Simulation summary

HSE06 on r2SCAN+rVV10 geometries run on sphalerite-type GaN with Li and Nb occupying 4.17% and 4.17% of the cation sublattice, respectively, zero pressure, one Ga44Li2Nb2N48 SQS (remark: not checked against measurements) finished: highest filled level relative to the wurtzite phase's (aligned at the anions) = 1.05 eV, lowest empty level relative to the wurtzite phase's (aligned at the anions) = -0.27 eV
HSE06 run on bixbyite In2O3 [Ia-3], Se on O's site, charge +1, spin 1/2, about C1 symmetry, nucleus: O with 4 In at 2.22 to 2.49 Å and 1 Se at 2.36 Å, 2.36 Å from the atom with the most spin (remark: this charge is never the stable one) finished: isotropic ¹⁷O hyperfine coupling a = -114 MHz, axial ¹⁷O hyperfine coupling b (A∥ = a + 2b) = -57.7 MHz, quadrupole coupling eQVzz/h of ¹⁷O = -4.92 MHz, field-gradient asymmetry η = 0.07, net spin on the atom (in its Voronoi cell) = 0.356 electrons, net s spin on the atom (in its PAW sphere) = 0.016 electrons
r2SCAN on HSE06 geometries run on alpha-quartz SiO2, Hf dopant on a Si site neighboring a Hf dopant on a Si site (Hf_Si–Hf_Si), spin-1/2 center with charge +1 and roughly C1 symmetry finished: net spin on all the Hf atoms = -0.03 electrons, net spin on all the O atoms = 1.03 electrons, net spin on all the Si atoms = 0.00 electrons
rev-vdW-DF2 run on clean germanium (100) surface with p(2×2) dimer buckling, band of the Ge-N stretch of N bonded to two C and Ge (mixed with the motion of the slab's own bonds; the lower in wavenumber of 2 such; one mode per cell) at the reacting site after the step Hf(NEtMe)4 → Hf(NEtMe)3* + NEtMe*, in-plane cell area of 1.3 nm² (remark: not checked against measurements; the product may have lower forms) finished: infrared intensity (per cell, field normal to the surface) = 1.2 km/mol
B3LYP-D4/C-PCM with no outer waters run on [La(C5H7O2)(OH)(H2O)4]⁺ in aqueous solution, distorted pentagonal bipyramidal, singlet, ligand bound by 2 carbonyl O; ligand, in any protonation state: acetylacetonate finished: shortest bond length from La to the ligand's carbonyl O = 2.487 Å, longest bond length from La to the ligand's carbonyl O = 2.494 Å, bond length from La to hydroxide = 2.305 Å, shortest bond length from La to water = 2.658 Å, longest bond length from La to water = 2.702 Å
r2SCAN+rVV10 run on bare Al(111), band of the antisymmetric Ru-Al stretch of Al bonded to eight Al and Ru (mixed with the motion of the slab's own bonds; one mode per cell) at the reacting site after the step RuCp2 → Ru(C5H5)* + C5H5*, 1.1 nm² cell (remark: the product may have lower forms; less sure, as it couples to atoms that were held) finished: share of the named motion in the band = 57 %
optB88-vdW//rev-vdW-DF2 run on CCF2* on Ir(100) (remark: the same calculation in rev-vdW-DF2 missed its lab check) finished: formation energy (against CH4(g), HF(g) and H2(g)) = 2.92 eV
transition-state theory on rev-vdW-DF2 with r2SCAN+rVV10's prefactor run on isolated S adatom on the clean (010) surface of NiSi (space group Pnma, shortest axis b) (remark: the same calculation in r2SCAN+rVV10 missed its lab check on barriers; probably depends on the cell's size; the thin slab distorts; the surface is metastable, as it has a lower form) finished: rate per path of hopping in the easiest direction (25 °C) = 180 s⁻¹, rate per path of hopping in the easiest direction (100 °C) = 24000 s⁻¹, rate per path of hopping in the easiest direction (250 °C) = 6.2e+06 s⁻¹, rate per path of hopping in the easiest direction (400 °C) = 1.4e+08 s⁻¹